Calculated properties

We ran RPBE on rescaled r2SCAN geometries on the bound vacancy–phosphorus pair in Rh (elemental rhodium) in Fm-3m (vacancy creation plus P insertion from a P2 gas reservoir, P–Rh coordination number 12) (remark: not checked against measurements; it has a very soft mode at the vacancy, so its vibrations are rough) and found that its solution energy (with zero-point energy from r2SCAN) is -0.88 eV.
When one Sb interstitial in FSG (SiOF) with 7% F (q = +1 e, Fermi level in mid-gap, arithmetic mean over the global-minimum sites of the cells) is calculated with r2SCAN+rVV10 on r2SCAN geometries (remark: not checked against measurements; the glass is a bond-switching model), the solution energy (against bulk Sb) is 2.94 eV and the solution energy (against a free Sb atom) is 0.15 eV.
We ran r2SCAN on interstitial B in NiAl in Pm-3m (most stable site, B next to 2 Ni and 4 Al, B taken from α-rhombohedral B) (remark: not checked against measurements) and found that its solution energy (without zero-point energy) is 2.94 eV.
We ran r2SCAN on an extra Al atom in amorphous AlN (charge 0, mean over cells' lowest sites) (remark: not checked against measurements; a learned potential made the glass; charge or spin leaves the guest in some cells) and found that its solution energy (against bulk Al) is 0.99 eV and its solution energy (against a free Al atom) is -2.59 eV.
We ran r2SCAN on r2SCAN+rVV10 geometries on one N2 molecule in amorphous AlN (at one cell's lowest site, centred 2.19 Å from the nearest atom of the undisturbed glass, closest contact N to N 2.27 Å) (remark: not checked against measurements; a learned potential made the glass; for the intact gas, which may also react with the glass; the gas is partly an ion, which semilocal DFT favours) and found that its solution energy (from the free gas, negative if bound) is 3.36 eV.
When Ni on Mo's site in Mo2N in I41/amd is calculated with PBEsol on r2SCAN geometries (remark: not checked against measurements; the host's order may not be its lowest; the perfect host can distort, which makes this less sure; may not be converged with the cell's size), the solution energy (against bulk Ni and bulk Mo) is 0.43 eV.
We ran r2SCAN on r2SCAN+rVV10 geometries on one Ar atom in hydrogenated silicon nitride glass (SiN:H, H atomic fraction 20%) represented by Si44N62H26 (lowest-energy site in one cell, centered 2.19 Å from the nearest atom of the pristine glass, shortest contact Ar–H 2.46 Å) (remark: not checked against measurements; the glass is a bond-switching model) and found that its solution energy (from the free gas, negative if bound) is 0.48 eV.
We ran PBEsol on rescaled r2SCAN geometries on O at a vacancy trap on the Ti sublattice of TiAl (titanium monoaluminide) in P4/mmm (O with 2 Al and 3 Ti neighbors, including Ti vacancy formation, chemical potentials from gaseous O2 for O and the pure element for Ti) (remark: not checked against measurements; run without spin, though r2SCAN would give the crystal moments) and found that its solution energy (without zero-point energy) is -2.19 eV and its solution energy (with zero-point energy from r2SCAN) is -2.17 eV.
When one Ne atom in a-Si3N4 (lowest-energy site in one cell, centered 2.35 Å from the nearest atom of the pristine glass, shortest contact Ne–N 2.45 Å) is calculated with rev-vdW-DF2 on r2SCAN+rVV10 geometries (remark: not checked against measurements; a learned potential made the glass), the solution energy (from the free gas, negative if bound) is 0.71 eV.
We ran PBEsol on r2SCAN geometries on amorphous LaAlO3 with one added Ru atom (charge state 0, ground-state site in each structural model, averaged over models) (remark: not checked against measurements; a learned potential made the glass) and found that its solution energy (against bulk Ru) is 3.54 eV and its solution energy (against a free Ru atom) is -4.23 eV.
We ran r2SCAN+rVV10 on rescaled r2SCAN geometries on the bound vacancy–hydrogen pair in Zr (zirconium) in P6_3/mmc (vacancy creation plus H insertion from a H2 gas reservoir, H–Zr coordination number 3) (remark: not checked against measurements) and found that its solution energy (without zero-point energy) is 1.53 eV and its solution energy (with zero-point energy from r2SCAN) is 1.58 eV.
We ran PBEsol on r2SCAN geometries on a substitutional Li impurity at the Al site in RuAl (ruthenium monoaluminide) in Pm-3m (remark: not checked against measurements) and found that its solution energy (against bulk Li and bulk Al) is 2.56 eV.
When one H2 molecule in a-Al3O3N (lowest-energy site in one cell, centered 2.27 Å from the nearest atom of the pristine glass, shortest contact H–O 2.07 Å) is calculated with r2SCAN on r2SCAN+rVV10 geometries (remark: not checked against measurements; a learned potential made the glass; for the intact gas, which may also react with the glass), the solution energy (from the free gas, negative if bound) is 0.54 eV.
When one excess Cu atom in amorphous carbon hydrogenated to 36 at.% H (q = +1 e, Fermi level in mid-gap, arithmetic mean over the global-minimum sites of the cells) is calculated with r2SCAN+rVV10 on r2SCAN geometries (remark: not checked against measurements; the glass is a bond-switching model; the glass settled further in some cells), the solution energy (against bulk Cu) is 2.09 eV and the solution energy (against a free Cu atom) is -2.05 eV.
We ran r2SCAN+rVV10 on r2SCAN geometries on amorphous SiO2 with one added Mo atom (q = +1 e, Fermi level in mid-gap, arithmetic mean over the global-minimum sites of the cells) (remark: not checked against measurements; a learned potential made the glass) and found that its solution energy (against bulk Mo) is 4.12 eV and its solution energy (against a free Mo atom) is -1.87 eV.
When one He atom in amorphous SiO2 network averaging 1/6 OH group per Si atom (model stoichiometry Si36O75H6) (at one cell's lowest site, centred 3.2 Å from the nearest atom of the undisturbed glass, closest contacts He to O 3.20 Å and He to O 3.35 Å) is calculated with r2SCAN on r2SCAN+rVV10 geometries (remark: not checked against measurements; the glass is a bond-switching model), the solution energy (from the free gas, negative if bound) is -0.01 eV.
We ran PBEsol on r2SCAN geometries on a substitutional Co impurity at the Nb site in NbN (niobium(III) nitride) in P-6m2 (element-rich limits at μ_i = μ_i(pure element) or where a vacancy formation energy reaches zero, other compounds neglected) (remark: not checked against measurements) and found that its solution energy (Nb-rich, Co from bulk Co) is 3.52 eV and its solution energy (N-rich, Co from bulk Co) is 0.86 eV.
When Co in an interstitial position in V2AlC (vanadium aluminium carbide) in P6_3/mmc is calculated with optB86b-vdW on r2SCAN geometries (remark: not checked against measurements), the solution energy (against bulk Co) is 1.98 eV.
We ran r2SCAN+rVV10 on r2SCAN geometries on amorphous SiO2 with one added Sc atom (charge state 0, ground-state site in each structural model, averaged over models) (remark: not checked against measurements; a learned potential made the glass) and found that its solution energy (against bulk Sc) is 0.32 eV and its solution energy (against a free Sc atom) is -3.88 eV.
We ran RPBE on r2SCAN geometries on an extra Ag atom in amorphous MoN (relaxed from the largest voids, mean over sites) (remark: not checked against measurements; a learned potential made the glass) and found that its solution energy (against bulk Ag) is 2.32 eV.
When an extra Na atom in amorphous Ta75Si25 (relaxed from the largest voids, mean over sites) is calculated with PBEsol on r2SCAN geometries (remark: not checked against measurements; a learned potential made the glass), the solution energy (against bulk Na) is 4.15 eV.
We ran PBE0-D3(BJ) on r2SCAN+rVV10 geometries on one CO2 molecule in compacted amorphous SiO2 (lowest-energy site in one cell, centered 2.48 Å from the nearest atom of the pristine glass, shortest contact C–O 2.58 Å) (remark: not checked against measurements; the glass is a bond-switching model) and found that its solution energy (from the free gas, negative if bound) is 0.05 eV.
When amorphous Si3N4 with one added Co atom (q = +1 e, Fermi level in mid-gap, arithmetic mean over the global-minimum sites of the cells) is calculated with r2SCAN (remark: not checked against measurements; a learned potential made the glass; the guest binds to a flaw of the glass in some cells), the solution energy (against bulk Co) is 1.49 eV and the solution energy (against a free Co atom) is -3.14 eV.
We ran PBEsol on rescaled r2SCAN geometries on the bound vacancy–fluorine pair in Ti (titanium) in P6_3/mmc (vacancy creation plus F insertion from a F2 gas reservoir, F–Ti coordination number 5) (remark: not checked against measurements) and found that its solution energy (without zero-point energy) is -1.98 eV and its solution energy (with zero-point energy from r2SCAN) is -1.95 eV.